{"compound": "Ba3HfTi2O9", "space_group": "Cmmm, no. 65", "method": "revTPSS", "remark": "doubtful", "hole mass (harmonic mean over directions) [m_e]": 1.223}
{"compound": "Si2CGe", "space_group": "P-4m2, no. 115", "system": "(001) plane strained biaxially by +1%", "method": "PBE", "lattice constant a [Å]": 3.485, "lattice constant c [Å]": 5.091, "density [g/cm³]": 3.781, "mean distance to the nearest neighbour [Å]": 2.089, "shortest distance from C to its first shell of neighbours [Å]": 2.010, "longest distance from C to its first shell of neighbours [Å]": 2.010}